DFT results

Compound & Case & Theory & Remark & Result \\
\hline
wurtzite GaN with 12.5% Ca and 12.5% Si on the cation sublattice & σ = 0, single SQS configuration, Ga₃₆Ca₆Si₆N₄₈ & HSE06 on r2SCAN+rVV10 geometries & this method missed its lab check & calculated band gap (counting any defect levels) 2.60 eV \\
wurtzite-structure Al₀.₈₃Sc₀.₁₇N with 12.5% of its cation sites occupied by La & σ = 0, single SQS configuration, Al₃₄Sc₈La₆N₄₈ & HSE06 & this method missed its lab check & calculated band gap (counting any defect levels) 3.51 eV \\
monoclinic (P21/c) HfO2 with Gd on 6.25% of the cation sites and Ta on 6.25% of the cation sites & stress-free, one quasi-random Hf28Gd2Ta2O64 cell & HSE06 on r2SCAN+rVV10 geometries & not checked against measurements; 4f levels left out & calculated band gap (counting any defect levels) 5.24 eV \\
tetragonal (P42/nmc) ZrO2 with Er on 6.25% of the cation sites and compensating vacancies on 1.56% of the O sites & stress-free, one quasi-random Zr30Er2O63 cell & HSE06 on r2SCAN+rVV10 geometries & not checked against measurements; 4f levels left out & calculated band gap (counting any defect levels) 5.63 eV \\
antipolar orthorhombic Pbca HfO₂ with a barium cation fraction of 3.12% and a compensating oxygen-vacancy concentration of 1.56% of O sites & polar-phase (001) in-plane lattice, ε_∥ = +3%, this phase in its lowest-energy epitaxial orientation, single quasirandom Hf₃₁BaO₆₃ supercell & r2SCAN+rVV10 & not checked against measurements & calculated band gap (counting any defect levels) 4.58 eV \\
o-Hf₀.₅Zr₀.₅O₂ (Pca2₁, polar) & (101) epitaxial film, -2% biaxial strain, alloy modeled by one Hf₁₆Zr₁₆O₆₄ SQS & HSE06 on r2SCAN+rVV10 geometries & not checked against measurements & calculated band gap 5.76 eV \\
the 180° domain wall on (31-40) in wurtzite ZnO & an IDB* with a kink every 3½ cells, whose step moves those kinks, at -2% biaxial strain across the polar axis & r2SCAN+rVV10 & not checked against measurements; small changes of the gap are unreliable & calculated band gap (of a single domain, on the supercell's k-mesh) 1.19 eV; calculated band gap (with the walls, on the supercell's k-mesh) 1.18 eV; valence band edge relative to a single domain's 0.05 eV; conduction band edge relative to a single domain's 0.04 eV \\
polar orthorhombic (Pca21) Hf0.25Zr0.75O2 with Ce on 3.12% of the cation sites & stress-free, one quasi-random Zr24Hf7CeO64 cell & HSE06 & not checked against measurements & calculated band gap (counting any defect levels) 4.15 eV \\
Sb-doped polar orthorhombic Hf₀.₅Zr₀.₅O₂ (Pca2₁) with Sb on 18.8% of cation sites and charge-compensating vacancies on 4.69% of O sites & no applied stress, one quasirandom Hf₁₃Zr₁₃Sb₆O₆₁ supercell, lowest-energy route found for polarity inversion of 32 f.u., path unconstrained & HSE06 on r2SCAN+rVV10 geometries & - & calculated band gap (at the transition state) 3.48 eV \\
P42/nmc tetragonal Hf₀.₅Zr₀.₅O₂, Sm on 12.5% of cation sites, compensating O vacancies on 3.12% of O sites & σ = 0, single SQS configuration, Hf₁₄Zr₁₄Sm₄O₆₂ & r2SCAN+rVV10 & not checked against measurements; the tetragonal cell is distorted, and is tetragonal only on average; nearer to cubic than to tetragonal; 4f levels left out & calculated band gap (counting any defect levels) 4.44 eV \\
tetragonal (P42/nmc) HfO2 & clamped to the polar phase's (001) plane at 0% biaxial strain, in its own lowest orientation & r2SCAN & not checked against measurements & calculated band gap 5.27 eV \\
Al₀.₆₇Sc₀.₃₃N in the NaCl (B1) structure containing 8.33% lutetium on the metal sites & σ = 0, single SQS configuration, Al₂₈Sc₁₆Lu₄N₄₈ & HSE06 on r2SCAN+rVV10 geometries & this method missed its lab check & calculated band gap (counting any defect levels) 2.09 eV \\